* hydroxylated α-cristobalite SiO2(101) with 4.9 single silanols per nm², reaction O-La(iPrCp)2* + O3 → O-La(iPrCp)(iPrCpO3)* (oxidant's insertion; following O-H* + La(iPrCp)3 → O-La(iPrCp)2* + iPrCpH; the grafted La is bonded to two O and two OH of the surface), 1.63 nm² surface cell: transition-state theory on r2SCAN+rVV10 (remark: not checked against measurements; a barrierless path may exist; a higher saddle may lie on the way; one determinant describes ozone poorly; the reference surface relaxed to a lower form) log10 of the reaction rate per free site in s⁻¹ from the gas at 1 Torr and 200 °C 0.8, log10 of the reaction rate per free site in s⁻¹ from the gas at 1 Torr and 300 °C 0.9, log10 of the reaction rate per free site in s⁻¹ from the gas at 1 Torr and 400 °C 1.0
* H-terminated Ge(001)-(2×1) except at the reaction site, reaction SiH2Cl2(g) → SiHCl2* + H* (dissociative adsorption; SiHCl2 goes to the Sn atom and H to the Ge atom) at the two atoms of one dimer (bare Ge and bare Sn), 2.56 nm² surface cell: transition-state theory on r2SCAN+rVV10 (remark: this method missed its lab check on barriers; one fragment hasn't reached its own site; the saddle may be that of another motion) log10 of the reaction rate per free site in s⁻¹ from the gas at 1 Torr and 300 °C 0.9, log10 of the reaction rate per free site in s⁻¹ from the gas at 1 Torr and 400 °C 1.0, log10 of the reaction rate per free site in s⁻¹ from the gas at 1 Torr and 500 °C 1.1, log10 of the rate constant in s⁻¹ from an intermediate at 300 °C 8.2, log10 of the rate constant in s⁻¹ from an intermediate at 400 °C 8.9, log10 of the rate constant in s⁻¹ from an intermediate at 500 °C 9.4